Calculated properties

At the HSE06 level, intermetallic InYAuAg [F-43m, no. 216] (remark: doubtful: it includes the strain energy of another functional's geometry) shows a formation energy of -0.62 eV/atom.